First-principles data

According to PBE0-D3(BJ) on r2SCAN+rVV10 geometries, the reaction Hf-O + H2 → Hf-H + H-O of one molecule with one Hf-O bond in amorphous HfAl2O5 (at one 2 Å bond picked as typical, with the attacked Hf bonded to 7 O, and the leaving O to 1 Al and 2 Hf at angles of 103° and 121° to the bond) (remark: a learned potential made the glass; the attacked bond doesn't fully break) has a theoretical gap of the cell at Γ (at the transition state) of 5.64 eV and a theoretical gap of the cell at Γ (in the product) of 5.42 eV.
At the PBE0-D3(BJ) on r2SCAN+rVV10 geometries level, the reaction Ti-O + HF → Ti-F + H-O of one molecule with one Ti-O bond in amorphous SrTiO3 (at one 1.84 Å bond picked for a low product, with the attacked Ti bonded to 5 O, and the leaving O to 1 Ti and 4 Sr at angles of 89°, 95°, 105° and 159° to the bond) (remark: a learned potential made the glass; the molecule falls apart with no barrier; the attacked bond doesn't fully break) shows a theoretical gap of the cell at Γ (in the product) of 5.69 eV.